Simulation summary

## MoWRb2N4 in I-4
r2SCAN meta-GGA results
magnetization M: 0.06 Bohr magnetons per atom